Formula  Space group  Method  Density [g/cm³]
Ba4Mn4MoO3(PO4)(P2O7)3  P1  r2SCAN+U  4.28